First-principles data

Calculations on HfSi4C4Sn (R3m, no. 160) with DFT-LDA yield a D(E) averaged from about 0.2 eV below to about 0.2 eV above E_F of 0.267 states/eV per atom.

Calculations on InAlO3 (R32) (+2% biaxial strain in the (10-10) plane, other dimensions held) with GGA-PBEsol yield a nearest-neighbor distance averaged over all atoms of 1.991 Å, a minimum distance from In to its nearest neighbors of 2.092 Å and a distance from In to its farthest first-shell neighbor of 2.325 Å.

Calculations on NaAsSeTe (R3m) (on the lattice of NaSbSeTe) with GGA-PBE yield a calculated smallest direct gap of 1.048 eV.

Calculations on InB3P4 (P-43m, no. 215) with DFT-LDA yield an average volume per atom of 14.4 A^3/atom.